DFT results

Task: estimate the r2SCAN with HSE06 band edges result for V3B2/AlGaN2 (0001) (remark: this method failed its lab check).
Answer: barrier height ΦBn 1.25 eV and barrier height ΦBp 2.93 eV

Task: estimate the r2SCAN+rVV10 with HSE06 band edges result for Pd(001) on Y2SiO5(−111) (X2 oxyorthosilicate structure).
Answer: barrier height ΦBn 3.39 eV

Q: What does r2SCAN+rVV10 with HSE06 band edges give for the Ti2AlN (10-10) [P6_3/mmc]/CaTe (100) [Fm-3m] interface (remark: this method failed a lab check: a barrier's change between two metals on one substrate)?
A: The barrier height ΦBn is 0.39 eV and the barrier height ΦBp is 1.63 eV.

Q: What does r2SCAN with HSE06 band edges give for ZrB2/O-terminated diamond (100) (remark: this method failed its lab check)?
A: The barrier height ΦBn is 3.12 eV and the barrier height ΦBp is 2.18 eV.

Q: What does r2SCAN+rVV10 with HSE06 band edges give for the Co2Si (001) [Pnma]/Bi2MgO6 (101) [P4_2/mnm] interface (remark: this method failed a lab check: a barrier's change between two metals on one substrate)?
A: The barrier height ΦBn is -0.99 eV and the barrier height ΦBp is 2.06 eV.

Task: estimate the r2SCAN with HSE06 band edges result for Sc5Si3/Si (100), with segregated Te (remark: this method failed its lab check).
Answer: barrier height ΦBn 0.20 eV and barrier height ΦBp 0.91 eV

Q: What does r2SCAN meta-GGA give for In in place of Si at the interface of NiSi(101) on Si(111) (1.95×10¹⁴ per cm²) (remark: an idealized interface; this method failed its lab check)?
A: The electron barrier height is 0.49 eV and the φB,p is 0.29 eV.

Q: What does r2SCAN with HSE06 band edges give for Zr5Si3/Si (100), with segregated Li (remark: this method failed its lab check)?
A: The barrier height ΦBn is 0.23 eV and the barrier height ΦBp is 0.89 eV.

Q: What does r2SCAN+rVV10 with HSE06 band edges give for Pnma NiSi(011) on Fm-3m Na2S(111) (remark: this method failed a lab check: a barrier's change between two metals on one substrate)?
A: The barrier height ΦBn is 1.11 eV and the barrier height ΦBp is 2.48 eV.

Q: What does r2SCAN+rVV10 with HSE06 band edges give for the TaTe2 (20-1) [C2/m]/LaInO3 (110) [Pnma] interface (remark: this method failed a lab check: a barrier's change between two metals on one substrate)?
A: The barrier height ΦBn is 1.68 eV and the barrier height ΦBp is 2.67 eV.

Task: estimate the r2SCAN+rVV10 with HSE06 band edges result for I4/mcm CuAl2(110) on P21/c Ag2SiS3(10-1) (remark: this method failed a lab check: a barrier's change between two metals on one substrate).
Answer: barrier height ΦBn 1.07 eV and barrier height ΦBp 1.44 eV

Q: What does r2SCAN with HSE06 band edges give for YGa/AlSb (001) (remark: this method failed its lab check)?
A: The barrier height ΦBn is 0.65 eV and the barrier height ΦBp is 0.92 eV.

Q: What does r2SCAN with HSE06 band edges give for VPt2/c-BN (001) (remark: this method failed its lab check)?
A: The barrier height ΦBn is 3.42 eV and the barrier height ΦBp is 2.36 eV.

Q: What does r2SCAN with HSE06 band edges give for NiSi2 on Si(111), with segregated Zr (remark: this method failed its lab check)?
A: The barrier height ΦBn is 0.07 eV and the barrier height ΦBp is 1.05 eV.

Q: What does r2SCAN with HSE06 band edges give for Sc5Si3 on Ge(111)?
A: The barrier height ΦBn is 0.32 eV and the barrier height ΦBp is 0.33 eV.

Q: What does r2SCAN with HSE06 band edges give for Ta/InP (110) (remark: this method failed a lab check: a barrier's change between two contacts on one III–V crystal; this method failed a lab check: a barrier's change between two nitrides or other such compounds on Si or Ge)?
A: The barrier height ΦBn is 0.51 eV and the barrier height ΦBp is 0.83 eV.

Task: estimate the r2SCAN+rVV10 with HSE06 band edges result for Pm-3m NiAl(110) on Pn-3m Ag2O(110) (remark: this method failed a lab check: a barrier's change between two metals on one substrate).
Answer: barrier height ΦBn 0.04 eV and barrier height ΦBp 0.99 eV

Task: estimate the r2SCAN+rVV10 with HSE06 band edges result for P63/mmc NiSb(10-10) on C2/c YNbO4(010) (remark: this method failed a lab check: a barrier's change between two metals on one substrate).
Answer: barrier height ΦBn 1.63 eV and barrier height ΦBp 3.55 eV

Q: What does r2SCAN+rVV10 with HSE06 band edges give for the NbN (10-10) [P-6m2]/Ca2SnO4 (111) [Pbam] interface (remark: this method failed a lab check: a barrier's change between two metals on one substrate)?
A: The barrier height ΦBn is 1.16 eV and the barrier height ΦBp is 3.31 eV.

Task: estimate the r2SCAN+rVV10 with HSE06 band edges result for the PtGe2 (010) [Pnnm]/CuCrO2 (1-102) [R-3m] interface (remark: this method failed a lab check: a barrier's change between two metals on one substrate).
Answer: barrier height ΦBn 1.58 eV and barrier height ΦBp 1.68 eV

Task: estimate the r2SCAN+rVV10 with HSE06 band edges result for the ScGe2 (010) [Cmcm]/P (010) [Cmce] interface (remark: this method failed a lab check: a barrier's change between two metals on one substrate).
Answer: barrier height ΦBn 0.17 eV and barrier height ΦBp 0.23 eV

Task: estimate the r2SCAN with hybrid band edges result for an amorphous Ta0.6Hf0.4O2.3/1L WS2 gate stack (remark: a learned potential made the glass; this method failed its lab check).
Answer: conduction-band edge of Ta0.6Hf0.4O2.3 above that of WS2 1.111 eV and valence-band edge of WS2 above that of Ta0.6Hf0.4O2.3 2.431 eV

Task: estimate the r2SCAN+rVV10 with HSE06 band edges result for the interface between Sn (100) and CaWO4 (112).
Answer: barrier height ΦBn 1.37 eV

Task: estimate the r2SCAN+rVV10 with HSE06 band edges result for the NbC (100) [Fm-3m]/Ag2GeO3 (001) [P2_12_12_1] interface (remark: this method failed a lab check: a barrier's change between two metals on one substrate).
Answer: barrier height ΦBn -0.02 eV and barrier height ΦBp 1.26 eV

Q: What does r2SCAN with HSE06 band edges give for LaS on 6H-SiC(0001) (remark: this method failed its lab check)?
A: The barrier height ΦBn is 0.70 eV and the barrier height ΦBp is 2.21 eV.

Task: estimate the r2SCAN with HSE06 band edges result for HfRh/Ge (111) (remark: this method failed its lab check).
Answer: barrier height ΦBn 0.69 eV and barrier height ΦBp -0.03 eV

Q: What does r2SCAN+rVV10 with HSE06 band edges give for the NiSi (001) [Pnma]/Y2MoO6 (110) [C2/c] interface (remark: this method failed a lab check: a barrier's change between two metals on one substrate)?
A: The barrier height ΦBn is 0.31 eV and the barrier height ΦBp is 3.02 eV.

Task: estimate the r2SCAN with HSE06 band edges result for Cr3Si/O-terminated diamond (100) (remark: this method failed its lab check).
Answer: barrier height ΦBn 3.30 eV and barrier height ΦBp 2.00 eV

Task: estimate the r2SCAN with HSE06 band edges result for ScRh3/Si (111) (remark: this method failed its lab check).
Answer: barrier height ΦBn 0.52 eV and barrier height ΦBp 0.60 eV

Task: estimate the r2SCAN with HSE06 band edges result for LaPd3 on SiGe(001) (remark: this method failed its lab check).
Answer: barrier height ΦBn 0.62 eV and barrier height ΦBp 0.41 eV

Q: What does r2SCAN with HSE06 band edges give for ScZn/AlN (10-10) (remark: this method failed its lab check)?
A: The barrier height ΦBn is 2.42 eV and the barrier height ΦBp is 3.19 eV.

Task: estimate the r2SCAN+rVV10 with HSE06 band edges result for 1L PtSe2 contacted by Ni (100) (remark: this method failed a lab check: a barrier's change between two contacts, against spectra).
Answer: barrier height ΦBn 1.114 eV and barrier height ΦBp 0.627 eV